First-principles data

DFT-HSE06 predicts that In5GaF8 (space group I-4) has an ε_inf of 4.09, a refr. index of 2.02, a birefringence Δn of 0.007, a R (below E_g) of 0.115 and a high-frequency polarizability α_∞ of 33.8 Å³ per formula unit.
DFT-r2SCAN predicts that Ba3(BO3)P (space group P63/mmc) has an ε_inf of 4.70, an ε_0 − ε_∞ of 10.1, a refr. index of 2.17, a birefringence Δn of 0.025, a R (below E_g) of 0.136 and a high-frequency polarizability α_∞ of 23.6 Å³ per formula unit.
DFT-HSE06 predicts that CaTi(PO4)2 (space group C2/m) has an ε_inf of 3.20, a refr. index of 1.79, a birefringence Δn of 0.088, a R (below E_g) of 0.080 and a high-frequency polarizability α_∞ of 14.8 Å³ per formula unit.
r2SCAN+U and HSE06 predicts that Sc2VMoO6 (space group R3) has an ε_inf of 5.08, an ε_0 − ε_∞ of 10.2, a refr. index of 2.25, a birefringence Δn of 0.029, a R (below E_g) of 0.148 and a high-frequency polarizability α_∞ of 15.7 Å³ per formula unit.
DFT-r2SCAN predicts that SrGeTeO6 (space group P-31c) has an ε_inf of 3.22, an ε_0 − ε_∞ of 5.83, a refr. index of 1.80, a birefringence Δn of 0.155, a R (below E_g) of 0.081 and a high-frequency polarizability α_∞ of 12.4 Å³ per formula unit.
DFT-HSE06 gives YAgF4 (space group P4/mmm) an ε_inf of 2.45, a refr. index of 1.56, a birefringence Δn of 0.003, a R (below E_g) of 0.048 and a high-frequency polarizability α_∞ of 6.62 Å³ per formula unit.
DFT-r2SCAN predicts that DyMoO4Cl (space group C2/m) has an ε_inf of 3.51, an ε_0 − ε_∞ of 5.50, a refr. index of 1.87, a birefringence Δn of 0.104, a R (below E_g) of 0.092 and a high-frequency polarizability α_∞ of 13.1 Å³ per formula unit.
r2SCAN and r2SCAN+rVV10 predicts that Tl4HgI6 (space group P4/mnc) has an ε_inf of 6.47, a refr. index of 2.54, a birefringence Δn of 0.115, a R (below E_g) of 0.190, a high-frequency polarizability α_∞ of 62.3 Å³ per formula unit and a highest polar LO phonon frequency of 177 1/cm.